First-principles data

We ran WC on ReMoO$_{5}$ (space group Cc) (-2% (100) biaxial strain) and found that its near-Fermi-level density of states (DOS, window half-width ≈ 0.4 eV) is 0.363 states/eV per atom.
We ran GFN1-xTB (tight binding) on NbWMo$_{2}$S$_{8}$ (space group Pmm2) (-2% uniaxial deformation along [010]) and found that its near-Fermi-level density of states (DOS, window half-width ≈ 0.4 eV) is 0.321 states/eV per atom, its strain energy E$_{s}$ is 2.120 meV/atom and its σ (uniaxial, tension positive) is -2.018 GPa.
We ran PBEsol on ZrTaTi$_{6}$Si$_{8}$ (space group Pmm2) (under an applied pressure of 4 GPa) and found that its near-Fermi-level density of states (DOS, window half-width ≈ 0.4 eV) is 0.570 states/eV per atom.
We ran PBEsol on NaGe$_{5}$ (space group P-42$_{1}$m) (-1% uniaxial deformation along [110]) and found that its near-Fermi-level density of states (DOS, window half-width ≈ 0.4 eV) is 0.198 states/eV per atom and its σ (uniaxial, tension positive) is -1.358 GPa.
When ordered Ta$_{0.5}$Nb$_{0.5}$WS$_{2}$Se$_{2}$ (space group P-6m2) (-0.8% (0001) biaxial strain) is calculated with PBE+D3(BJ), the near-Fermi-level density of states (DOS, window half-width ≈ 0.4 eV) is 0.397 states/eV per atom, the strain energy E$_{s}$ is 2.039 meV/atom and the half-trace of the in-plane stress tensor (compression negative) is -2.025 GPa.
When AuCu2Sn3 (space group Cm) (-1.5% biaxial strain in the (001) plane) is calculated with r²SCAN+D3(BJ), the near-Fermi-level density of states (DOS, window half-width ≈ 0.4 eV) is 0.329 states/eV per atom, the strain energy E$_{s}$ is 3.827 meV/atom and the half-trace of the in-plane stress tensor (compression negative) is -2.180 GPa.
When Ti$_{3}$CN$_{2}$ (space group P-3m1) is calculated with PBEsol, the near-Fermi-level density of states (DOS, window half-width ≈ 0.4 eV) is 0.343 states/eV per atom.
We ran PBE on HfNb3O8 (space group I-42m) (remark: doubtful) and found that its near-Fermi-level density of states (DOS, window half-width ≈ 0.4 eV) is 0.762 states/eV per atom.
When C14 Laves phase NbFe$_{2}$ (biaxially strained by +2% in the (0001) plane, cell otherwise fixed) is calculated with WC, the near-Fermi-level density of states (DOS, window half-width ≈ 0.4 eV) is 1.413 states/eV per atom, the spin polarisation near the Fermi level is -5.30 % and the largest local magnetic moment (spin contribution) is 1.458 Bohr magnetons.
When CuCo$_{2}$Te$_{4}$ (space group Fd-3m) is calculated with PBE, the near-Fermi-level density of states (DOS, window half-width ≈ 0.4 eV) is 0.434 states/eV per atom.
In the lab, unstrained MnZn3 (α) shows an ordered moment of 2.5 μB (for Mn, neutron diffraction). When MnZn$_{3}$ (space group P4/mmm) (+1.6% (001) biaxial strain) is calculated with LDA, the near-Fermi-level density of states (DOS, window half-width ≈ 0.4 eV) is 0.384 states/eV per atom, the largest local magnetic moment (spin contribution) is 2.984 Bohr magnetons, the strain energy E$_{s}$ is 2.879 meV/atom and the half-trace of the in-plane stress tensor (compression negative) is 2.162 GPa.
We ran r2SCAN on Pb2Si2CGe3 (space group Cmm2) and found that its near-Fermi-level density of states (DOS, window half-width ≈ 0.4 eV) is 0.064 states/eV per atom.